Computed values

Within optB86b-vdW, Ba2 N1 (R-3m) is found to have a density of electronic states g(E) within roughly 0.2 eV on either side of the Fermi level of 0.645 states/eV per atom and an average Fermi velocity of 2.770 10⁵ m/s.
A film with its surfaces parallel to the (100) planes of Co5 Fe2 (≈8-Å-thick layer, film plane {310} in the underlying cubic frame) was studied in DFT (PBE), where its density of electronic states g(E) within roughly 0.2 eV on either side of the Fermi level equals 1.193 states/eV per atom, its electron spin polarization in an energy window around EF equals -72.70 % and its highest spin moment of any atom equals 2.920 μB.
A (1 0 0)-oriented surface of orthorhombic TiNiSi (Pnma) (film thickness 12.2 Å) was studied in DFT (PBE), where its density of electronic states g(E) within roughly 0.2 eV on either side of the Fermi level equals 0.569 states/eV per atom.
A free-standing 2D crystal of Hf1 S4 V1 (P2/m) (thickness 1 layer) was studied in PBE+D3(BJ), where its density of electronic states g(E) within roughly 0.2 eV on either side of the Fermi level equals 0.456 states/eV per atom, its electron spin polarization in an energy window around EF equals 91.31 % and its highest spin moment of any atom equals 1.029 μB.